{"compound": "LaPd4Al intermetallic", "space_group": "#123", "system": "(001) surface plane", "method": "r²SCAN", "surface energy [J/m2]": 1.31}
{"compound": "KCaAs", "space_group": "P4/nmm", "method": "r²SCAN", "bulk modulus [GPa]": 24}